DFT results

DFT (r2SCAN) gives a neutral vanadium vacancy (Vac_V) in VMo₆ in R-3m, rhombohedral (28-site supercell) a mean outward shift of the defect site's first shell of neighbours of 0.000 Å and a largest shift of a host atom of 0.019 Å.
hybrid DFT (HSE06) predicts that a neutral Cl vacancy in double perovskite Cs2NaSbCl6 in Fm-3m (40-atom cell) has a mean outward shift of the defect site's first shell of neighbours of -0.152 Å and a largest shift of a host atom of 0.409 Å.
DFT (r2SCAN) gives a neutral Al vacancy (site 1 of 2) in Ga2AlP3 in Cm (36-atom cell) a mean outward shift of the defect site's first shell of neighbours of -0.024 Å and a largest shift of a host atom of 0.036 Å.
DFT (r2SCAN) gives a neutral phosphorus vacancy (V_P) (site 5 of 5) in In₆AlP₅Sb₂ in R3m, rhombohedral (42-site supercell) a mean outward shift of the defect site's first shell of neighbours of -0.345 Å and a largest shift of a host atom of 0.480 Å.
DFT (r2SCAN) predicts that a neutral magnesium vacancy (V_Mg) in MgPd₂Ga in P4/mmm, tetragonal (32-site supercell) has a mean outward shift of the defect site's first shell of neighbours of -0.049 Å and a largest shift of a host atom of 0.061 Å.
DFT (r2SCAN) gives a neutral palladium vacancy (V_Pd) (next to 12 Pd) in MoPd₄ in R-3m, rhombohedral (35-site supercell) a mean outward shift of the defect site's first shell of neighbours of -0.029 Å and a largest shift of a host atom of 0.040 Å.
DFT (r2SCAN) predicts that a neutral Y vacancy (site 2 of 2) in LaY3Te4 in Cmmm (32-atom cell) has a mean outward shift of the defect site's first shell of neighbours of -0.006 Å and a largest shift of a host atom of 0.039 Å.
DFT (r2SCAN) gives a neutral oxygen vacancy (V_O) (site 1 of 3) in Ba₂Zr₃O₈ in C2/m, monoclinic (26-site supercell) a mean outward shift of the defect site's first shell of neighbours of 0.045 Å and a largest shift of a host atom of 0.091 Å.
DFT (r2SCAN) gives a neutral carbon vacancy (V_C) in Hf₃ZrC₂N₂ in C2/m, monoclinic (32-site supercell) a mean outward shift of the defect site's first shell of neighbours of 0.083 Å and a largest shift of a host atom of 0.102 Å.
DFT (r2SCAN) gives a neutral Hf vacancy (site 1 of 3) in a sheet of Hf3ZrS2Se6 (36-atom cell) (remark: doubtful: the cell, or its vacuum, may be too small for this result) a mean outward shift of the defect site's first shell of neighbours of 0.246 Å and a largest shift of a host atom of 0.969 Å.
DFT (r2SCAN) gives neutral antisite gold on the scandium sublattice (Au_Sc) in ScPtAu in I4mm, tetragonal (27-site supercell) a mean outward shift of the defect site's first shell of neighbours of 0.044 Å and a largest shift of a host atom of 0.117 Å.
DFT (r2SCAN) gives a neutral selenium vacancy (V_Se) in Pb₂SeTe in Pmm2, orthorhombic (32-site supercell) a mean outward shift of the defect site's first shell of neighbours of -0.085 Å and a largest shift of a host atom of 0.535 Å.
hybrid DFT (HSE06) predicts that a neutral indium vacancy (V_In) (site 2 of 2) in ScIn₂N₃ in P3m1, trigonal (24-site supercell) has a mean outward shift of the defect site's first shell of neighbours of 0.224 Å and a largest shift of a host atom of 0.290 Å.
DFT (r2SCAN) predicts that a neutral carbon vacancy (Vac_C) (next to 3 Nb and 3 V) in Nb₃V₂C₂N₃ in P3m1, trigonal (40-site supercell) has a mean outward shift of the defect site's first shell of neighbours of 0.059 Å and a largest shift of a host atom of 0.120 Å.
DFT (r2SCAN) gives a neutral tungsten vacancy (V_W) in Zr₃WC₄ in R-3m, rhombohedral (32-site supercell) a mean outward shift of the defect site's first shell of neighbours of 0.095 Å and a largest shift of a host atom of 0.105 Å.
DFT (r2SCAN) gives a neutral cadmium vacancy (V_Cd) in CdHgZn₂Se₄ in Pmm2, orthorhombic (32-site supercell) a mean outward shift of the defect site's first shell of neighbours of -0.192 Å and a largest shift of a host atom of 0.228 Å.